| Compound | Space group | System | Method | Remark | Result |
|---|---|---|---|---|---|
| CuVOTe | P4/nmm | (100) surface, 3.6 Å film | DFT-PBEsol | doubtful | average DOS within approximately ±0.2 eV of the Fermi level 0.381 states/eV per atom; electron spin polarization in an energy window around EF 84.08 % |
| Hf2TaC3 | Immm | - | DFT-PBEsol | - | average DOS within approximately ±0.2 eV of the Fermi level 0.228 states/eV per atom |
| TaNi3 | Pmmn | (100) surface, 10.6 Å film | DFT-PBE | - | average DOS within approximately ±0.2 eV of the Fermi level 0.597 states/eV per atom |
| heazlewoodite (Ni3S2) | - | (0001) surface, 7.0 Å thick film | r2SCAN+rVV10 | - | average DOS within approximately ±0.2 eV of the Fermi level 0.981 states/eV per atom |
| tetragonal Ti4NbRu5(1 0 1) surface | #83 | 8.4 Å thick film | DFT-PBEsol | - | average DOS within approximately ±0.2 eV of the Fermi level 0.780 states/eV per atom |
| monoclinic ordered Ta0.8Nb0.2C(1 0 0) surface | #12 | 18.3 Å thick film | DFT-PBE | - | average DOS within approximately ±0.2 eV of the Fermi level 0.306 states/eV per atom |
| tetragonal ordered FeS0.5Se0.5 | #99 | - | DFT-PBE | - | average DOS within approximately ±0.2 eV of the Fermi level 0.635 states/eV per atom; mean Fermi velocity ⟨vF⟩ 2.742 10⁵ m/s |
| trigonal TaWC(11-20) surface | #156 | 7.7 Å thick film | DFT-PBE | - | average DOS within approximately ±0.2 eV of the Fermi level 0.711 states/eV per atom |
| MnRuP2 | P21/m | - | DFT-PBE | - | average DOS within approximately ±0.2 eV of the Fermi level 0.556 states/eV per atom |
| AuCu3-type LaSn3(1 1 1) surface | - | 13.7 Å thick film | DFT-PBEsol | doubtful | average DOS within approximately ±0.2 eV of the Fermi level 0.539 states/eV per atom |
| orthorhombic TiPdSi2(0 1 0) surface | #26 | 9.5 Å thick film | DFT-PBEsol | - | average DOS within approximately ±0.2 eV of the Fermi level 0.559 states/eV per atom |
| hexagonal MoP(11-20) surface | - | 14.6 Å thick film | DFT-PBEsol | - | average DOS within approximately ±0.2 eV of the Fermi level 0.709 states/eV per atom |
| W | - | (110) film, about 13 Å thick | DFT-r2SCAN | - | average DOS within approximately ±0.2 eV of the Fermi level 0.538 states/eV per atom |
| IrTe2 | C2/m | - | RPBE | - | average DOS within approximately ±0.2 eV of the Fermi level 0.195 states/eV per atom |
| monoclinic CuInTe2(0 1 0) surface | #12 | 6.2 Å thick film | DFT-PBE | - | average DOS within approximately ±0.2 eV of the Fermi level 0.798 states/eV per atom |
| Zr3CN2 | Immm | (001) surface, 9.9 Å film | PW91 | - | average DOS within approximately ±0.2 eV of the Fermi level 0.434 states/eV per atom |
| MnP-type NiGe(1 0 0) surface | - | 5.4 Å thick film | DFT-PBE | - | average DOS within approximately ±0.2 eV of the Fermi level 0.676 states/eV per atom |
| Th2Ag | I4/mcm | - | DFT-PBEsol | - | average DOS within approximately ±0.2 eV of the Fermi level 1.238 states/eV per atom; Voigt–Reuss–Hill shear modulus 29.40 GPa; Young's modulus (Voigt–Reuss–Hill average) 78.83 GPa; elastic modulus C11 120.4 GPa; elastic modulus C12 70.54 GPa; elastic modulus C13 60.93 GPa |
| LiZn | - | (001) surface slab, ~7 Å thick | DFT (LDA) | doubtful | average DOS within approximately ±0.2 eV of the Fermi level 0.496 states/eV per atom |
| TaW2 | - | (10-10) film, about 8 Å thick ({211} on the underlying cubic axes) | DFT-PBEsol | - | average DOS within approximately ±0.2 eV of the Fermi level 0.987 states/eV per atom |
| MoAlB MAB phase | #63 | - | WC | - | average DOS within approximately ±0.2 eV of the Fermi level 0.238 states/eV per atom |
| Ni3Sn4 | C2/m | (001) surface, 5.1 Å film | DFT (LDA) | - | average DOS within approximately ±0.2 eV of the Fermi level 0.773 states/eV per atom |
| tetragonal FeNi2(0 0 1) surface | #139 | 21.2 Å thick film | DFT-PBE | - | average DOS within approximately ±0.2 eV of the Fermi level 0.867 states/eV per atom; electron spin polarization in an energy window around EF -59.79 %; highest spin magnetic moment among all atomic sites 2.662 Bohr magnetons |
| rhombohedral ZrTaC2(11-20) surface | #166 | 9.6 Å thick film | DFT-PBEsol | - | average DOS within approximately ±0.2 eV of the Fermi level 0.382 states/eV per atom |